Task: estimate the HSE result for a Si₂Ge≡Ge• centre near the SiO2/relaxed Si0.75Ge0.25(001) interface (0.9 Å into the Si0.75Ge0.25 from interface 1) (remark: one site in one model; shallow levels aren't counted).
Answer: lowest-energy charge state with the Fermi level at the Si0.75Ge0.25 valence band edge 0.00 e and lowest-energy charge state with the Fermi level at the Si0.75Ge0.25 CBM -1 e

Q: What does HISS give for interstitial H near the interface of HfO2/SiO2 on Si0.75Ge0.25(001) strained to Si (0.4 Å into the Si0.75Ge0.25 from interface 4, the lower (001) face of Si0.75Ge0.25 against SiO2, bonded to 2 Si at charge +1, bonded to 1 Si at charge -1) (remark: one site in one model; shallow levels aren't counted)?
A: The lowest-energy charge state with the Fermi level at the Si0.75Ge0.25 valence band edge is 1 e and the lowest-energy charge state with the Fermi level at the Si0.75Ge0.25 CBM is -1 e.

Task: estimate the r²SCAN result for a Si vacancy (V_Si) near the interface of a coherent Si0.75Ge0.25 film on Si(001) (7.6 Å into the Si0.75Ge0.25 from interface 1, at a site bonded to 1 Ge + 3 Si) (remark: one site in one model; shallow levels aren't counted).
Answer: lowest-energy charge state with the Fermi level at the Si0.75Ge0.25 valence band edge 0.00 e and lowest-energy charge state with the Fermi level at the Si0.75Ge0.25 CBM -2 e